- HI* → H* + I* on C6H6-precovered Mo(110) (1.7 C6H6/nm²), 1.75 nm² of surface per periodic cell: optB88-vdW//rev-vdW-DF2 (remark: the same calculation in rev-vdW-DF2 missed its lab check on clean surfaces' barriers; any barrier to entering the layer is left out) E_a,app (from the gas-phase reactant) -0.87 eV
- the reaction RhF6* → RhF5* + F* on Rh(111) precovered with 9.9 Si per nm², 1.01 nm² cell: rev-vdW-DF2 (remark: this method missed its lab check on clean surfaces' barriers; further bonds break past the saddle) E_a,app (from the gas-phase reactant) -7.34 eV, ΔE_a,app (covered − clean), with gas-phase reference states -3.57 eV
- reaction Ni(EtCp)2* → Ni(cyclo[C(CHCH3)CHCHCHCH])(EtCp)* + H* on Ni/Si-terminated NiSi(111) precovered with 2.6 H per nm², 1.54 nm² of surface per periodic cell: rev-vdW-DF2 (remark: this method missed its lab check on clean surfaces' barriers; any barrier to entering the layer is left out) E_a,app (from the gas-phase reactant) -0.85 eV
- reaction Ru(Me-amd)2(CO)2* → Ru(Me-amd)(CO)2* + Me-amd* on Ru(10-15) precovered with 5.9 Si per nm², 1.69 nm² cell, Me-amd: N,N'-dimethylacetamidinate: RPBE//rev-vdW-DF2 E_a,app (from the gas-phase reactant) 0.06 eV, ΔE_a,app (covered − clean), with gas-phase reference states 1.90 eV
- NH3(ads) → NH2(ads) + H(ads) on Ir(111) at a CH2CHCH2 precoverage of 1.9 nm⁻², 1.03 nm² of surface per periodic cell: rev-vdW-DF2 (remark: this method missed its lab check on clean surfaces' barriers; any barrier to entering the layer is left out) E_a,app (from the gas-phase reactant) 0.22 eV